Simulation summary

RPBE//r2SCAN+rVV10 run on clean (110) surface of molybdenum, reaction WF6 → WF5* + F*, surface cell area 1.12 nm² (remark: not checked against measurements) finished: reaction energy to the adsorbed products, relative to the separated reactants = -0.98 eV
RPBE//rev-vdW-DF2 run on reaction H2* → 2 H* on Si-terminated hexagonal MoSi2(10-11) (remark: not checked against measurements) finished: ΔE_rxn (species adsorbed separately) = -0.64 eV